Computed values

r²SCAN gives cubic intermetallic Ti6Ni7Zn16 (space group Fm-3m, #225) a net magnetic moment μ of 0.22 μ_B/atom.
r²SCAN predicts that tetragonal intermetallic Y5Co2Ga (space group I4/mcm, #140) has a net magnetic moment μ of 0.00 μ_B/atom.